crystal, symmetry, system, theory, remark, result
Cd3Mg2S4Te, R3m, "neutral Mg self-interstitial (Mg_i), 40 atoms per supercell, pure elements as reference", DFT (LDA), doubtful: it includes the strain energy of another functional's geometry, formation energy E_f 1.3 eV
A15 PtV3, Pm-3n, "Mo atom occupying a vanadium lattice site (Mo_V), 1 out of 24", SG4, -, substitutional energy 0.5 eV